Computed values

With rMS-RPBEl, we obtain for Pt$_{4}$Cu$_{3}$ [R3, #146] (remark: doubtful: it includes the strain energy of another functional's geometry) a heat of formation of -0.1 eV per atom.